Simulation summary

1. CuAu-I ordered InGaAs2, antisite arsenic on the gallium sublattice, net spin 0 μB at charge +2 and 1 μB at charge +1: HISS + one-dimensional multiphonon theory with HSE06 coupling (remark: such values missed their lab check badly, and real capture can be far faster) direct non-radiative multiphonon capture cross-section for electrons at 300 K, defect initially in charge state +2 8.4e-15 cm², hole trapping cross-section at 300 K, direct multiphonon mechanism, trap charge +1 before capture 1.2e-18 cm²
2. bimolecular gas-phase exchange ReCl5 + SiH2I2 → ReCl4I + SiH2ClI: ωB97M-V//ωB97X-D3(BJ) (ωB97X-V for some structures) (remark: not checked against measurements; strong spin-orbit coupling is left out) activation enthalpy at 298 K relative to the separated reactants on the triplet surface 49.9 kJ mol⁻¹
3. 4H-SiC, complex formed by chlorine at the carbon position and gallium at the silicon position, 4H polytype, charge +1, spin 1/2, on the hexagonal site of C and the hexagonal site of Si, about Cs symmetry, nucleus: Si with 3 C at 1.83 Å, 1 Cl at 2.47 Å and 3 Si at 2.62 to 2.63 Å, with the most spin: r2SCAN on HSE06 geometries ∫(ρ↑ − ρ↓) dV over the atom's Voronoi cell 0.316 electrons
4. surface reaction Ir(CH2CH)(C2H4)_ads → Ir(CH2CH)_ads + C2H4_ads over Ir(100): rev-vdW-DF2 (remark: the saddle is mainly another motion than the bond's breaking) dTS(Ir-C), breaking bond 3.29 Å, rigid-slab imaginary frequency at the first-order saddle point, given as a positive number 120 cm-1, q_ads(TS), net Bader charge -0.29 e, ZPVE correction to the forward barrier height -0.09 eV
5. P-4m2 GaAlAs2 with 6.8×10²⁰ Mg atoms/cm³ occupying 6.25% of the Ga positions, ordered alloy, periodic array of neutral dopants, at the undoped r2SCAN lattice, no spin-orbit coupling: LAK on r2SCAN geometries (remark: not checked against measurements) hole–dopant scattering potential (rms matrix element × cell volume) for states 0.55 Å⁻¹ apart and 0.21 eV from the band edge 10 eV Å³
6. sinoite (Si2N2O), boron at the silicon position, charge +1, C1 symmetry: RPBE at r2SCAN's lattice B–O bond length at the defect 1.461 Å
7. amorphous indium gallium zinc oxide with an atomic ratio of In:Ga:Zn = 5:1:6, O atom (bonded to 1 In and 3 Zn; 3.08 Å from the defect) at an O vacancy (charge +2; the missing O was bonded to 2 In and 2 Zn; nearest metals Zn at 2.1 Å, In at 2.2 Å, In at 2.3 Å, Zn at 2.4 Å and Zn at 3.2 Å): LAK on r2SCAN geometries (remark: such values missed their lab check; a learned potential made the glass; the sign means little, as η is near 1) NQCC C_Q for ¹⁷O -1.59 MHz
8. amorphous SiO2 with a surface fluorine density of 4.1 nm⁻², Cl atom (bonded to Zr; one of 4 alike) of intact adsorbed ZrCl4, coverage 0.69 per nm²: r2SCAN ΔSCF on r2SCAN+rVV10 geometries (remark: its lab check passed, but had no case like this; one small patch, and a learned potential made the glass; the surface is metastable, as it has a lower form) Cl 2p3/2 BE (vs. E_vac of the adsorbate-free surface, one-point calibration to experiment) 205.23 eV
9. amorphous Al2O3 surface bearing 7.2 OH per square nanometre, etch step *Al + *OH + HI(g) → *Al-I + H2O(g) (HI turning OH into H2O), 1.11 nm² cell: r2SCAN+rVV10 (remark: one patch of a glass that a learned potential made; other bonds change too; the saddle covers only a later part of the step; the surface is metastable, as it has a lower form) Bader charge of the reacting Al atom at the transition state 2.57 e, Bader charge of the reacting O atom at the transition state -1.37 e, Bader charge of the reacting I atom at the transition state -0.75 e, Bader charge of the reacting H atom at the transition state 0.61 e
10. 1T-HfSe2 monolayer, free-standing, with adjacent upper-face and lower-face Se vacancies at minimum separation and one Ca atom: rev-vdW-DF2 on r2SCAN+rVV10 geometries (remark: the same calculation in r2SCAN+rVV10 missed its lab check; the empty opening is metastable) binding energy at the most stable site, relative to the free atom (positive = bound) 2.76 eV, relative energy of the deepest site (zero: adatom on pristine sheet) 0.47 eV
11. C-type Y2O3, potassium hopping between interstitial positions, path: the lowest for long-range travel, charge +1: DFT-r2SCAN (remark: not checked against measurements) lowest principal component of the activation elastic dipole tensor, transition state minus the orientation average of the ground state (positive if the crystal expands) -3.6 eV, second-largest eigenvalue of the migration dipole tensor P_sad − ⟨Pgs⟩, ground state averaged over its orientations, positive sign for dilation 5.8 eV, largest eigenvalue of ΔPij = Pij(saddle) − ⟨Pij(ground state)⟩ averaged over orientations (positive for lattice expansion) 12.2 eV
12. interstitial oxygen just below the rhodium (111) surface, the most weakly bound atom of an adsorbed layer of 14.2 O atoms/nm² (8 per cell), with the others left on the surface, most stable site up to 2.15 Å deep: rev-vdW-DF2 (remark: this method missed its lab check on pure metals) relative energy (on-surface oxygen taken as zero) 1.37 eV
13. aqueous [Zr(C4H4O5)(OH)2(H2O)2], pentagonal bipyramidal, singlet, ligand bound by 1 alcohol OH and 2 carboxyl O, protonated at coordinated alcohol O; ligand, in any protonation state: L-malate: ωB97M-V/SMD//B3LYP-D4 with 12 explicit outer waters net IAO charge on the outer-sphere waters 0.05 e
14. hydroxylated monoclinic ZrO2(-111), with 4.5 bridging OH per nm², Br atom (in Br3Zr; bonded to Zr, and to Zr of the surface; accepting an H bond from O) of the adsorbed product of the step O-H* + ZrBr4 → O-ZrBr3* + HBr, coverage 0.75 per nm²: r2SCAN ΔSCF on r2SCAN+rVV10 geometries (remark: not checked against measurements; the product may have lower forms) chemical shift ΔEb of the bromine 3d5/2 binding energy relative to bromine bonded to zirconium in ZrBr4 vapour -2.50 eV, Br 3d5/2 binding-energy shift excluding final-state relaxation, relative to Br bound to Zr in gaseous ZrBr4 -1.39 eV, final-state effect on the Br 3d5/2 core-electron binding energy shift from Br bonded to Zr in gaseous ZrBr4 -1.11 eV
15. GaN, complex formed by boron at the gallium position and a nitrogen self-interstitial, charge +3, Cs symmetry, local vibrational mode: the 7th highest of 13, mostly of atoms other than the defect's N and B, in a phonon gap: DFT-r2SCAN (remark: its lab check passed, but had no case like this) harmonic vibrational frequency 517 cm-1, harmonic vibrational frequency with the defect's ¹⁴N replaced by ¹⁵N 516 cm-1, ν̃_harm (¹⁴N → ¹⁵N at an N 1.46 Å from the defect B) 508 cm-1
16. amorphous indium gallium zinc oxide with an atomic ratio of In:Ga:Zn = 2:3:1, O atom (bonded to 2 In and 2 Ga at 1.89 to 2.52 Å), defect-free, quenched sample 8: HSE06 on r2SCAN geometries (remark: such values missed their lab check; a learned potential made the glass) NQCC C_Q for ¹⁷O 3.68 MHz
17. transition state of the gas-phase ligand exchange Co(acac)2 + SiH2I2 → Co(acac)I + SiH2IOC(CH3)(CHC(CH3)(O)), quartet path, step 1 of 2; acac: acetylacetonate: ωB97X-D3(BJ) Co-O bond length (bond that breaks during the reaction) 1.97 Å, MBO(Co–O) for the bond broken during the reaction 0.76, Si-I bond length (bond that breaks during the reaction) 2.45 Å, MBO(Si–I) for the bond broken during the reaction 1.02, distance between the Co and I atoms that become bonded in the reaction 2.82 Å, Mayer bond order (MBO) of the Co–I bond created during the reaction 0.36
18. interstitial H near the interface of pseudomorphic Ge on Si(001), 5.8 Å into the Ge from interface 1, bonded to 2 Ge at charge +1, bonded to 1 Ge at charge -1: HISS (remark: one site in one model; one charge is only metastable; a charge may be bound only by the small cell; the same calculation in HSE06 missed its lab check) thermodynamic transition level ε(0/-1) relative to the Ge valence band maximum -0.01 eV
19. SiHCH3 adsorbed on Si-terminated HfSi(210) (axes b < c < a): rev-vdW-DF2 net atoms-in-molecules (AIM) charge of the adsorbate -0.36 e, adsorbate-induced work function change, one adsorbate per 1.07 nm² -0.27 eV, maximum harmonic vibrational wavenumber of the adsorbate 3034 cm-1
20. interstitial Ni in amorphous TiSi2O6, charge 0, mean over cells' lowest sites: DFT-r2SCAN (remark: not checked against measurements; a learned potential made the glass; an electronic state is unsure) solution energy relative to bulk Ni 1.51 eV, solution energy relative to an isolated Ni atom -3.08 eV
21. single Cr adatom on uncoated InP(110): r2SCAN+rVV10 (remark: the adatom is metastable, as it's lower once it enters or rearranges the surface; it lies within the top layers, so is no ordinary adatom) nearest P neighbor distance at the minimum-energy binding site 2.47 Å, height above the topmost atom of the clean surface at the most stable adsorption site -0.13 Å, q_Bader at the most stable adsorption site 0.78 e, absolute value of the Hirshfeld-projected spin moment on the adatom, most stable site 3.90 μB
22. added Ag atom in organosilicate glass (SiCOH), methyl-to-silicon ratio 2:3, charge 0, mean over cells' lowest sites: DFT-r2SCAN (remark: not checked against measurements; the glass is a bond-switching model) solution energy relative to bulk Ag 2.63 eV, solution energy relative to an isolated Ag atom -0.25 eV
23. monoclinic HfO2 (P21/c), complex formed by indium at the hafnium position and zirconium at the hafnium position, charge -1, atom: O with 1 Zr at 2.01 Å, 1 Hf at 2.09 Å and 1 In at 2.12 Å, 2.0 Å from the defect: PBEsol ΔSCF on r2SCAN geometries (remark: such values missed their lab check) O 1s binding energy shift with respect to the corresponding site in the pristine bulk -0.48 eV, O 1s binding energy minus its site-averaged value in the defect-free lattice -0.72 eV
24. prereaction complex for gas-phase formation of Ti(NH2)3Cl and HCl from Ti(NH2)2Cl2 and NH3 by protonolysis, singlet: PBE0-D3(BJ)//ωB97X-D3(BJ) (remark: not checked against measurements) enthalpy change from the free reactants at 298 K -57.1 kJ mol⁻¹
25. TaSi2 (P6222), S at a vacancy trap on the Ta sublattice, S next to 5 Si and 1 Ta, including the vacancy's formation, S taken from S2 gas, removed Ta referred to the pure element: DFT-r2SCAN (remark: not checked against measurements) solution energy E_sol excluding zero-point energy 4.17 eV, E_sol (with ZPE) 4.20 eV
26. splitting of SiH3SiH2SiH2* into SiH3SiH2* and SiH2* on the Mo5Si3(110) surface with silicon as the outermost layer: rev-vdW-DF2 (remark: not checked against measurements; a bond is so stretched that an adsorbate may be little more than its pieces) reaction energy relative to isolated adsorbed species, without coadsorbate interactions -0.41 eV
27. Al(C2H5)2(dmap) adsorbed on Al-terminated NiAl(100), dmap: 1-dimethylamino-2-propoxide: rev-vdW-DF2 change in zero-point energy upon adsorption 0 eV, adsorbate-induced work function change, one adsorbate per 1.49 nm² -1.05 eV, maximum harmonic vibrational wavenumber of the adsorbate 3029 cm-1
28. Ta(CH3)3Cl2 + CH3CH2OH → Ta(CH3CH2O)(CH3)3Cl + HCl protolysis transition state in the gas phase, singlet path: ωB97X-D3(BJ) length of the forming H–Cl bond 1.51 Å, MBO of the forming H–Cl bond 0.58
29. Pd2Si (P-62m), carbon hopping between interstitial positions, in the fastest direction, along [001]: PBEsol + harmonic transition-state theory on rescaled r2SCAN geometries and vibrations (remark: not checked against measurements; one saddle of the network is mostly a move of host atoms, with an assumed prefactor; one hop wasn't confirmed by a DFT saddle, so a barrier may be higher) log10 of the diffusion coefficient in m²/s at 100 °C -24.1, log10 of the diffusion coefficient in m²/s at 400 °C -16.2, log10 of the diffusion coefficient in m²/s at 800 °C -12.5, diffusion activation energy Q (from the slope of the Arrhenius plot at 400 °C) 1.31 eV, base-10 logarithm of the Arrhenius prefactor for diffusion in m²/s at 400 °C -6.4
30. beta-Si3N4 (P63/m), complex formed by antisite silicon on the nitrogen sublattice and a hydrogen interstitial, on the N site with 3 Si neighbours at a mean 1.74 Å, net spin 1 μB at charge +1 and 0 μB at charge 0: DFT-HSE06 (remark: one charge is never the lowest (negative U); such barriers missed their lab check, and real ones can be far lower) Marcus barrier height for electron trapping at the defect with charge +1 1.89 eV, hole capture barrier from Marcus theory (initial charge state 0) 0.00 eV
31. a shorted capacitor of polar (Pca21) Hf0.5Zr0.5O2 (001) between VO2-ended SrVO3(001) electrodes, 8 cation planes thick, ordered alloy, cubic perovskite SrVO3 strained to fit the film, abrupt single-domain model, polarization counted from cubic fluorite: PBEsol with a finer k-mesh on r2SCAN+rVV10 geometries (remark: the same calculation in HSE06 missed its lab check; the electrode is strained by up to 6.8%; an electrode reconstructed; sensitive to spin) Φp (P pointing toward the interface) 1.47 eV
32. cubic diamond (C), substitutional gold, net spin 3 μB at charge 0 and 2 μB at charge -1: HISS (remark: such values missed their lab check) vertical emission energy for radiative electron capture at charge state 0 1.99 eV, vertical photoionization energy for electron emission from charge state -1 2.38 eV, vertical optical emission energy, defect to valence band, charge -1 before capture 3.64 eV, vertical photoionisation energy for hole release from charge state 0 4.03 eV